DFT results

1. gas-phase dissociative electron attachment e⁻ + SiMe3(iBu) → SiMe2(iBu)⁻ + CH3: ωB97M-V//ωB97X-D3(BJ) (remark: not checked against measurements) thermodynamic threshold (T = 0 K) 2.98 eV
2. gas-phase dissociative electron attachment e⁻ + TaCl4(NEt2) → TaCl3(NEt2) + Cl⁻: ωB97M-V//ωB97X-D3(BJ) (remark: not checked against measurements) thermodynamic threshold (T = 0 K) 0.13 eV